Calculated properties

DD-PBE0 on HSE06 geometries gives a Be-for-Ga substitution in β-gallia (charge 0, spin 1/2, on the Ga site with 4 O at a mean 1.84 Å, about Cs symmetry, nucleus: Ga with 4 O at 1.82 to 1.86 Å, 3.24 Å from the atom with the most spin) an e²qQ/h for ⁶⁹Ga of -16.1 MHz and an atomic spin population (Voronoi partitioning) of -0.001 electrons. r²SCAN predicts that diffusion of the interstitial O along the Σ5 (210)[001] symmetric tilt grain boundary in L12 Al3Sc (remark: not checked against measurements) has a segregation energy relative to the same defect in bulk Al3Sc (negative = favourable) of -0.73 eV. r2SCAN+rVV10 gives one He atom in amorphous CaMgSi2O6 network (static, min.-energy site, 1 cell, d(center–nearest atom) = 2.39 Å in pristine glass, min. contact d(He···Ca) = 2.43 Å) (remark: a learned potential made the glass) an ω_harm of the guest (highest mode, fixed host) of 310 cm⁻¹, a 2nd highest harmonic normal-mode frequency of the gas species with the glass network fixed of 260 cm⁻¹ and a rigid-host harmonic frequency ω of guest mode 3 (in descending order of frequency) of 140 cm⁻¹. RPBE gives diffusion of the pair of substitutional S and a vacancy on Si sites along the Σ11 (113)[1-10] symmetric tilt grain boundary in fluorite CoSi2 (remark: not checked against measurements; a lower path may exist) an energy barrier to migration along [1-10] of 1.53 eV, an energy barrier to migration along [33-2] of 2.10 eV, a lowest-direction migration energy relative to bulk of -0.20 eV and a migration barrier in the easiest direction minus the bulk's, plus the segregation energy of -1.53 eV. r2SCAN-D4//ωB97X-D3(BJ) gives the gas-phase dissociative ionization e⁻ + Y(NHMe)3 → Y(NHMe)2⁺ + NHMe + 2 e⁻ (remark: not checked against measurements) a thermodynamic threshold energy at 0 K of 8.77 eV. r2SCAN+rVV10 predicts that BF3 on the bare aluminum (111) surface (molecular adsorbate, areal density 0.91 nm⁻²) has a smallest interatomic distance between non-bonded adsorbate F and surface Al atoms of 3.49 Å and a largest B-F bond length change upon adsorption of 0.003 Å. DD-PBE0 on HSE06 geometries predicts that the Sr-Li pair (Sr_Hf–Li_i) in monoclinic hafnium dioxide (P2_1/c) (defect charge 0, electron spin 1/2, point symmetry ~C1) (remark: this charge is never the stable one) has an integrated spin density summed over all Hf sites of -0.03 electrons, an integrated spin density summed over all Li sites of 0.00 electrons, an integrated spin density summed over all O sites of 1.02 electrons and an integrated spin density summed over all Sr sites of 0.01 electrons. HISS gives an O-site vacancy in bixbyite scandium(III) oxide (spin magnetic moments of 0 and 1 μB in charge states 0 and -1, respectively) (remark: this method missed its lab check) an ε(−/0) − Ev of 6.21 eV and an Ec − ε(−/0) of 0.44 eV. r²SCAN predicts that a Zn atom (bonded to 4 O; 3.75 Å from the defect) at an O vacancy (charge 0; the missing O was bonded to 2 Ga and 1 Zn; nearest metals Zn at 1.5 Å, Ga at 1.9 Å, Ga at 2.4 Å, Zn at 3.2 Å and Zn at 3.4 Å) in amorphous GaZnO_x (Ga/Zn = 1/2) (remark: such values missed their lab check; a learned potential made the glass) has a C_Q (e²qQ/h) of ⁶⁷Zn of 31.9 MHz and a quadrupolar asymmetry parameter ηQ of 0.53. HSE06 (partly with r2SCAN force constants) + T-matrix and Boltzmann transport gives Cl in an interstitial position in gallium mononitride (direction-averaged, q = +1, n_def = 1e20 cm⁻³, carrier-phonon scattering not included) (remark: the same calculation in r2SCAN missed its lab check on dopants that give free carriers; the defect's scattering is probably a little low; rough, as a distortion around the defect is nearly unstable) a κL (300 K, boundary MFP 20 nm) of 15.2 W m⁻¹ K⁻¹, a κL (300 K, boundary MFP 100 nm) of 30.0 W m⁻¹ K⁻¹ and a κL (300 K, boundary MFP 1000 nm) of 45.1 W m⁻¹ K⁻¹. ωB97M-V/SMD//B3LYP-D4 gives aqueous Si-O bond breaking by two HF etchant molecules in the Si(CH3)2(OH)-OSi(OH)3 cluster model of low-k carbon-doped oxide (associative mechanism, 3 additional explicit waters, preformed etchant complex at 1 mol/L) (remark: this method missed its lab check) a free energy of the pre-reaction complex with respect to the isolated reactants at 25 °C of 15.9 kJ/mol, a ΔG_TS1 relative to the sum of the isolated reactants (Si–F bond making, T = 25 °C) of 66.6 kJ/mol, a free energy of the adduct intermediate relative to the isolated reactants at 25 °C of 37.7 kJ/mol, a relative Gibbs energy of TS2 at 25 °C (Si-O cleavage and 2 H transfers, separated reactants set to zero) of 63.3 kJ/mol and a ΔG of the product complex vs. separated reactants (25 °C) of 14.7 kJ/mol. GGA-PBEsol predicts that Er-doped polar orthorhombic ZrO2 (Pca2₁) with Er on 6.25% of cation sites and charge-compensating vacancies on 1.56% of O sites ((111) epitaxial film, biaxial strain of +2%, alloy modelled by one Zr30Er2O63 SQS, spatially uniform switching by oxygen transit through the metal planes, via Pbcm) (remark: the same calculation in r2SCAN+rVV10 missed its lab check; real films switch at far lower fields) has an intrinsic switching field from the maximum slope of the energy path, forward of 17.0 MV/cm and an Ec,int from the path's maximum slope, backward direction of 15.8 MV/cm. r2SCAN+rVV10//rev-vdW-DF2 predicts that the elementary step SiH2Cl2* → SiH2Cl* + Cl* on the Si-terminated (10-12) surface of TaSi2 at a preadsorbed Si coverage of 11.8 nm⁻² (cell cross-section 1.53 nm^2) (remark: not checked against measurements) has a ΔE_rxn (species adsorbed separately) of -1.23 eV. RPBE-D3//r2SCAN+rVV10 predicts that GaMe3 adsorbed on Ge(110), with one H on each top Ge atom (molecular adsorbate, areal density 0.74 nm⁻²) (remark: not checked against measurements) has an adsorbate binding energy Eb (more negative = stronger binding) of -0.40 eV. rev-vdW-DF2 predicts that the band of the symmetric C-H stretch of CH3 bonded to Hf (one mode per cell) at the reacting site after the step O-H* + Hf(MeCp)2Me(OMe) → O-Hf(MeCp)2Me* + MeOH on OH-terminated α-cristobalite SiO2(101) with 4.9 single Si-OH groups per nm² (supercell cross-section 1.6 nm²) (remark: such values missed their lab check in r2SCAN+rVV10; the product may have lower forms) has a wave number (harmonic) of 2897 cm⁻¹. optB88-vdW on rev-vdW-DF2 geometries predicts that an ordered monolayer of the thiol C11H25NS (R-SH → RS* + ½ H2, R = 11-aminoundecyl) on adsorbate-free Ta(110) surface (Γ = 3.72 molecules nm⁻², 2/cell) (remark: this kind of calculation missed its lab check; such changes were mostly too negative; noisy by about 0.05 eV) has a change in work function after coating (Δφ) of -2.52 eV. G0W0@ωB97X-D3(BJ)//ωB97X-D3(BJ) predicts that gaseous CoCp(CO)(NH3) (name: ammine(carbonyl)(cyclopentadienyl)cobalt) (remark: not checked against measurements; a ground state's spin is unsure) has a binding energy of the occupied level numbered 1 from the HOMO, degenerate sets counted once of 6.3 eV, a binding energy of the occupied level numbered 2 from the HOMO, degenerate sets counted once of 6.7 eV, a binding energy of the occupied level numbered 3 from the HOMO, degenerate sets counted once of 6.9 eV, a binding energy of the occupied level numbered 4 from the HOMO, degenerate sets counted once of 7.2 eV, a binding energy of the occupied level numbered 5 from the HOMO, degenerate sets counted once of 7.6 eV and a binding energy of the occupied level numbered 6 from the HOMO, degenerate sets counted once of 7.9 eV. PBEsol on HSE06 geometries gives the Al-C pair (Al_Zr–C_O) in monoclinic zirconium oxide (charge 0, spin 1/2, on the O site with 3 Zr at a mean 2.09 Å, about C1 symmetry, nucleus: Zr with 7 O at 2.03 to 2.34 Å, 3.31 Å from the atom with the most spin) (remark: this charge is never the stable one; the isotropic part lacks core polarization) an anisotropic component (A∥ − A_iso)/2 of the ⁹¹Zr hyperfine tensor of -1.77 MHz. HSE06 gives the Si-Ti pair (Si_N–Ti_Si) in beta-trisilicon tetranitride (charge 0, spin 1/2, on the N site with 3 Si at a mean 1.73 Å, about Cs symmetry, nucleus: Si with 4 N at 1.71 to 1.75 Å, 3.62 Å from the atom with the most spin, mean of 2 alike) (remark: the isotropic part lacks core polarization) a weakest principal silicon-29 hyperfine coupling of -4.38 MHz, an intermediate-magnitude principal value of the ²⁹Si hyperfine tensor of -4.46 MHz and a ²⁹Si principal hyperfine coupling constant of largest magnitude of -5.92 MHz. DD-RSH-CAM gives Ru in an interstitial position in zirconium(IV) silicate (I4_1/amd) (remark: a lower state may be missing; a charge may not be stable; the carriers may be the host's own; a further charge may be stable; this method missed its lab check) a lowest charge state that is stable of -4 e. r2SCAN with semicore states predicts that an In atom (bonded to 5 O at 2.07 to 2.29 Å) in amorphous oxide with a metal composition of In:Ga:Zn = 3:2:1 (quenched sample no. 3, free of defects) (remark: such values missed their lab check, which had only other elements; a learned potential made the glass) has a ¹¹⁵In nuclear quadrupole coupling constant (C_Q) of 261 MHz. RPBE-D3//r2SCAN+rVV10 gives SiF4 adsorbed on bare bixbyite In2O3(111) (coverage 0.56 per nm², reacted: split into SiF3 (on O) and F (on In), 1 Si-F bond opened) (remark: not checked against measurements; other products may be lower) a reactive adsorption energy from the gas (negative if exothermic) of -1.44 eV. r²SCAN gives an O atom (bonded to 4 In; 3.26 Å from the defect) at interstitial H (charge -1; as H on metal; nearest metals In at 1.7 Å, Ga at 2.6 Å, In at 2.8 Å, In at 3.0 Å and In at 3.4 Å) in amorphous InGaO_x (In/Ga = 2/1) (remark: such values missed their lab check; a learned potential made the glass; usually not the lowest form at this charge; includes a lasting rearrangement of the glass) a C_Q(¹⁷O) of 3.97 MHz and a quadrupolar asymmetry parameter ηQ of 0.30. binary-encounter-Bethe (BEB) theory on G0W0 levels//ωB97X-D3(BJ) predicts that gaseous InCl(NH2) (name: amidochloroindium) (remark: not checked against measurements) has a total electron impact ionisation cross-section at 70 eV of 10.9 Å², a total electron impact ionisation cross-section at 100 eV of 10.6 Å², a total electron impact ionisation cross-section at 200 eV of 8.51 Å², a total electron impact ionisation cross-section at 500 eV of 5.12 Å² and a total electron impact ionisation cross-section at 1000 eV of 3.15 Å².